Computed values

CuInSTe (I2_12_12_1)
functional: r2SCAN
remark: doubtful: the gap is so narrow that the bands may be inverted
mean electron effective mass: 0.05 electron masses